| Formula | Space group | System | Method | Change of the net moment by a vacancy [μB] |
|---|---|---|---|---|
| Y₂GeS | I4₁/amd | neutral sulfur monovacancy | r2SCAN | 0.00 |
| La₃ScO₆ | Ia3̄ | neutral oxygen monovacancy | r2SCAN | 0.00 |
| Cu₂Mn₃O₈ | C2/m | neutral oxygen monovacancy | r²SCAN+U | 2 |
| Na₃CuO₂ | Ibam | neutral oxygen monovacancy | r2SCAN | 0.00 |
| TlIn3S5 | C2/m | neutral S vacancy | r²SCAN+rVV10 | 0.00 |
| Na₂MgGeO₄ | I4̄ | neutral germanium monovacancy | r2SCAN | 0.00 |
| CrNbO4 | I41md | neutral O vacancy | r2SCAN | 0.00 |
| quadruple perovskite CaCu₃Ru₄O₁₂ | - | neutral oxygen monovacancy | r2SCAN | 0.01 |